Simulation summary

Compound  Case  Method  Remark  +2/+1 trap level above the valence band edge of amorphous Si3N4 [eV]
oxygen interstitial close to the SiO2/Si3N4 interface  amorphous SiO2 layer, 0.5 Å away from interface 2, bonded to 2 silicon atom(s) when the charge is +2 and 2 when it is -2  r²SCAN  one site in one model; one charge is only metastable; includes a wider rearrangement of the stack; the defect moves or rebonds away from this site; not converged with the cell's size; the same calculation in HSE06 missed its lab check  -0.41